DFT results

ψ-Au3In2 by r²SCAN => width of hyperbolic range 0.00 eV, mean interband ε2 from 800 to 2500 nm 41
AgS4Sc6 [Cmcm, orthorhombic] by r²SCAN => width of hyperbolic range 0.00 eV, mean interband ε2 from 800 to 2500 nm 31
CoRuY [Imma, orthorhombic] by r²SCAN => width of hyperbolic range 0.00 eV, mean interband ε2 from 800 to 2500 nm 48
Ca3Pd7B2 [R-3m] by r²SCAN => width of hyperbolic range 0.00 eV, mean interband ε2 from 800 to 2500 nm 41
Ni3GaB [P63/mmc] by r²SCAN => width of hyperbolic range 0.00 eV, mean interband ε2 from 800 to 2500 nm 35
Au3GeLa [Cm, monoclinic] by r²SCAN => width of hyperbolic range 0.00 eV, mean interband ε2 from 800 to 2500 nm 34
As4SeSn5 [C2/m, monoclinic] by r²SCAN => width of hyperbolic range 0.00 eV, mean interband ε2 from 800 to 2500 nm 15
Au2PtSb2Sn2 [C2/m, monoclinic] by r²SCAN => width of hyperbolic range 0.00 eV, mean interband ε2 from 800 to 2500 nm 46
Pd3ScSn2 [Cmmm, orthorhombic] by r²SCAN => width of hyperbolic range 0.00 eV, mean interband ε2 from 800 to 2500 nm 42
Pd7InBi2Te2 [I4/mmm] by r²SCAN => width of hyperbolic range 0.00 eV, mean interband ε2 from 800 to 2500 nm 47
AsC2GeHf4 [P-6m2, hexagonal] by r²SCAN => width of hyperbolic range 0.00 eV, mean interband ε2 from 800 to 2500 nm 27
AsSnTe3 [R3m, rhombohedral] by r2SCAN+rVV10 => width of hyperbolic range 0.00 eV, mean interband ε2 from 800 to 2500 nm 29
Au6Ba2BiGa [C2/m, monoclinic] by r²SCAN => width of hyperbolic range 0.00 eV, mean interband ε2 from 800 to 2500 nm 39
CaGeRh3Si [P-6m2, hexagonal] by r²SCAN => width of hyperbolic range 0.00 eV, mean interband ε2 from 800 to 2500 nm 22
B4Nb2Ta [Immm, orthorhombic] by r²SCAN => width of hyperbolic range 0.00 eV, mean interband ε2 from 800 to 2500 nm 34
As2BiPZr4 [P-6m2, hexagonal] by r²SCAN => width of hyperbolic range 0.00 eV, mean interband ε2 from 800 to 2500 nm 38
BaCa5Mg6 [Cmmm, orthorhombic] by r²SCAN => width of hyperbolic range 0.00 eV, mean interband ε2 from 800 to 2500 nm 17
Ag2CaGa2 [P4/nmm, tetragonal] by r²SCAN => width of hyperbolic range 0.00 eV, mean interband ε2 from 800 to 2500 nm 32
Ru2ScSi [P4/mmm, tetragonal] by r²SCAN => width of hyperbolic range 0.00 eV, mean interband ε2 from 800 to 2500 nm 8.0
MgRhSn4 [I4/mcm] by r²SCAN => width of hyperbolic range 0.00 eV, mean interband ε2 from 800 to 2500 nm 42
Y6As2Te3Se [C2/m] by r2SCAN+rVV10 => width of hyperbolic range 0.47 eV, mean interband ε2 from 800 to 2500 nm 11
Cu3La3Ni2 [Cmcm, orthorhombic] by r²SCAN => width of hyperbolic range 0.00 eV, mean interband ε2 from 800 to 2500 nm 42
YZrPd4Al2 [P-6m2] by r²SCAN => width of hyperbolic range 0.00 eV, mean interband ε2 from 800 to 2500 nm 26
Y2FeB [R3m] by r2SCAN+rVV10 => width of hyperbolic range 0.00 eV, mean interband ε2 from 800 to 2500 nm 36
GeMg2Rh [R3m, rhombohedral] by r²SCAN => width of hyperbolic range 0.25 eV, mean interband ε2 from 800 to 2500 nm 27
B24Ba3La [P4/mmm, tetragonal] by r²SCAN => width of hyperbolic range 0.26 eV, mean interband ε2 from 800 to 2500 nm 4.6
Mg6SnZn [Amm2, orthorhombic] by r²SCAN => width of hyperbolic range 0.00 eV, mean interband ε2 from 800 to 2500 nm 80
Sc2Au2Al [P4/mbm] by r²SCAN => width of hyperbolic range 0.00 eV, mean interband ε2 from 800 to 2500 nm 38
Cu2Zn6Al [C2/m] by r²SCAN => width of hyperbolic range 0.00 eV, mean interband ε2 from 800 to 2500 nm 54
AgLaMg2 [Cmcm, orthorhombic] by r²SCAN => width of hyperbolic range 0.00 eV, mean interband ε2 from 800 to 2500 nm 39
Al3Au2Ca [C2/m, monoclinic] by r²SCAN => width of hyperbolic range 0.00 eV, mean interband ε2 from 800 to 2500 nm 48
Al3MgZn3 [P6_3/m, hexagonal] by r²SCAN => width of hyperbolic range 0.00 eV, mean interband ε2 from 800 to 2500 nm 102